DFT results

When interstitial F next to interstitial F in wurtzite GaN (space group P63mc) (charge -1, spin 1/2, about Cs symmetry, nucleus: Ga with 4 N at 1.96 to 1.97 Å, 1.96 Å from the atom with the most spin) is calculated with PBEsol on HSE06 geometries, the C_Q(⁶⁹Ga) is 18.5 MHz and the integrated spin magnetization in the atom's Voronoi volume is -0.004 electrons.
We ran r2SCAN on HSE06 geometries on the point defect Cr(Ga) in beta-gallium oxide (space group C2/m) (charge +1, spin 1, on the Ga site with 6 O at a mean 2.00 Å, about Cs symmetry, nucleus: Ga with 4 O at 1.83 to 1.86 Å, 3.33 Å from the atom with the most spin, mean of 2 alike) and found that its C_Q(⁶⁹Ga) is 16.6 MHz and its integrated spin magnetization in the atom's Voronoi volume is 0.005 electrons.